DFT results

r²SCAN+rVV10 predicts that single W atom on freestanding 1H-WS₂ monolayer with two adjacent S column vacancies (four S atoms missing) (at the energy maximum along the penetration reaction coordinate) has an atom-to-midplane distance of the sheet of 0.45 Å, a net Bader charge of W of 0.82 e, a Hirshfeld magnetic moment of W of 0.01 μB, a net spin magnetization of 0 μB, a minimum W–S distance of 2.43 Å and a shortest W–W interatomic distance of 2.45 Å.